With r2SCAN, we obtain for La3Pt3In8 in No. 12 an average Bader charge of La of 1.46 e, an average Bader charge of Pt of -1.45 e and an average Bader charge of In of -0.01 e.

Calculations on Ra2HfSe4 in I4/mmm with r²SCAN+rVV10 yield an average Bader charge of Ra of 1.52 e, an average Bader charge of Hf of 2.11 e and an average Bader charge of Se of -1.29 e.

Calculations on AgCr5S8 in No. 11 with r2SCAN yield an average Bader charge of Ag of 0.51 e, an average Bader charge of Cr of 1.39 e and an average Bader charge of S of -0.93 e.

With r2SCAN, we obtain for LaMn6Sn4Ge2 in No. 191 an average Bader charge of La of 1.37 e, an average Bader charge of Mn of 0.39 e, an average Bader charge of Sn of -0.41 e and an average Bader charge of Ge of -1.04 e.

With r2SCAN, we obtain for Sr2Pd in Pnma an average Bader charge of Sr of 1.14 e and an average Bader charge of Pd of -2.29 e.

With r2SCAN, we obtain for Rb3BiCd2O6 in No. 12 an average Bader charge of Rb of 0.83 e, an average Bader charge of Bi of 2.46 e, an average Bader charge of Cd of 1.25 e and an average Bader charge of O of -1.24 e.

With r2SCAN, we obtain for Sr2Pt2Ga in No. 15 an average Bader charge of Sr of 1.34 e, an average Bader charge of Pt of -1.34 e and an average Bader charge of Ga of -0.01 e.

With r²SCAN+rVV10, we obtain for KLiThBr6 in No. 163 an average Bader charge of K of 0.86 e, an average Bader charge of Li of 0.91 e, an average Bader charge of Th of 2.47 e and an average Bader charge of Br of -0.71 e.

With r2SCAN, we obtain for Cu5Au2Ge in No. 139 an average Bader charge of Cu of 0.17 e, an average Bader charge of Au of -0.39 e and an average Bader charge of Ge of -0.05 e.

Calculations on Zr2Ga in No. 140 with r2SCAN yield an average Bader charge of Zr of 0.78 e and an average Bader charge of Ga of -1.55 e.

Calculations on ScCdSn in Cmmm with r2SCAN yield an average Bader charge of Sc of 1.39 e, an average Bader charge of Cd of -0.31 e and an average Bader charge of Sn of -1.08 e.

With r2SCAN, we obtain for TlRhMo2O8 in No. 164 an average Bader charge of Tl of 0.88 e, an average Bader charge of Rh of 1.65 e, an average Bader charge of Mo of 2.71 e and an average Bader charge of O of -0.99 e.

Calculations on LaMg2Zn3 in No. 191 with r2SCAN yield an average Bader charge of La of 1.20 e, an average Bader charge of Mg of 1.44 e and an average Bader charge of Zn of -1.36 e.

With r²SCAN+rVV10, we obtain for Li2TlAsBr6 in No. 148 an average Bader charge of Li of 0.91 e, an average Bader charge of Tl of 0.73 e, an average Bader charge of As of 1.06 e and an average Bader charge of Br of -0.60 e.

With r²SCAN+U, we obtain for Cu3MnO6 in No. 14 an average Bader charge of Cu of 1.34 e, an average Bader charge of Mn of 2.03 e and an average Bader charge of O of -1.01 e.

Calculations on AgS4 in No. 12 with r²SCAN+rVV10 yield an average Bader charge of Ag of 0.52 e and an average Bader charge of S of -0.13 e.

With r2SCAN, we obtain for CaRh2Ge in No. 194 an average Bader charge of Ca of 1.37 e, an average Bader charge of Rh of -0.76 e and an average Bader charge of Ge of 0.15 e.

With r2SCAN, we obtain for LaMg5Ir2 in No. 71 an average Bader charge of La of 1.47 e, an average Bader charge of Mg of 1.32 e and an average Bader charge of Ir of -4.04 e.

With r2SCAN, we obtain for Ta14NbIr in No. 65 an average Bader charge of Ta of 0.13 e, an average Bader charge of Nb of 0.18 e and an average Bader charge of Ir of -2.05 e.

With r²SCAN+rVV10, we obtain for Ra4SbBr4 in No. 12 an average Bader charge of Ra of 1.39 e, an average Bader charge of Sb of -2.01 e and an average Bader charge of Br of -0.88 e.

Calculations on Ti2MoMn3 in P4/mmm with r2SCAN yield an average Bader charge of Ti of 1.19 e, an average Bader charge of Mo of 0.07 e and an average Bader charge of Mn of -0.82 e.

With r2SCAN, we obtain for Ti2Pt4Cu3 in No. 12 an average Bader charge of Ti of 1.62 e, an average Bader charge of Pt of -0.87 e and an average Bader charge of Cu of 0.08 e.

Calculations on C10H12MnO4P in P-1 with r²SCAN+rVV10 yield an average Bader charge of Mn of 0.95 e, an average Bader charge of H of -0.04 e, an average Bader charge of C of 0.34 e, an average Bader charge of P of 0.90 e and an average Bader charge of O of -1.20 e.

Calculations on ErCo3Ga2 in No. 191 with r2SCAN yield an average Bader charge of Er of 1.58 e, an average Bader charge of Co of -0.44 e and an average Bader charge of Ga of -0.14 e.

With r2SCAN, we obtain for Sr3O2(PO4) in No. 36 an average Bader charge of Sr of 1.63 e, an average Bader charge of P of 3.84 e and an average Bader charge of O of -1.46 e.

Calculations on Ca4PtO6 in R-3c with r2SCAN yield an average Bader charge of Ca of 1.57 e, an average Bader charge of Pt of 1.42 e and an average Bader charge of O of -1.28 e.

Calculations on NaLiPdF5 in No. 15 with r2SCAN yield an average Bader charge of Na of 0.92 e, an average Bader charge of Li of 0.91 e, an average Bader charge of Pd of 1.62 e and an average Bader charge of F of -0.69 e.

With r2SCAN, we obtain for CaZr4Ru5 in No. 123 an average Bader charge of Ca of 1.23 e, an average Bader charge of Zr of 1.55 e and an average Bader charge of Ru of -1.49 e.

With r²SCAN+rVV10, we obtain for Al2AmCl8 in P2/c an average Bader charge of Al of 2.46 e, an average Bader charge of Am of 1.58 e and an average Bader charge of Cl of -0.81 e.

Calculations on GdYAl6 in P-6m2 with r2SCAN yield an average Bader charge of Gd of 1.22 e, an average Bader charge of Y of 1.44 e and an average Bader charge of Al of -0.44 e.

With r2SCAN, we obtain for Ca2AuGa in No. 11 an average Bader charge of Ca of 1.37 e, an average Bader charge of Au of -1.70 e and an average Bader charge of Ga of -1.03 e.

With r²SCAN+rVV10, we obtain for C9H14N4O in No. 2 an average Bader charge of C of 0.43 e, an average Bader charge of H of 0.09 e, an average Bader charge of O of -0.81 e and an average Bader charge of N of -1.08 e.